1. cadmium aluminum selenide (No. 25): r2SCAN net spin moment 0.0 μB per atom
2. FrFeCoAs2 (P4/nmm): r2SCAN net spin moment 0.0 μB per atom
3. BaSrO₂ (No. 141): HSEsol net spin moment 0.0 μB per atom
4. calcium chromite (No. 59): r2SCAN+rVV10 net spin moment 0.0 μB per atom
5. FLiBe (No. 227): r2SCAN0 net spin moment 0.0 μB per atom
6. BaLaCuS₃ (No. 63): PBE net spin moment 0.0 μB per atom
7. Cs2PdCl4 (P4/mmm): PBE net spin moment 0.0 μB per atom
8. Tl₃TaS₄ (No. 215): r2SCAN+rVV10 net spin moment 0.0 μB per atom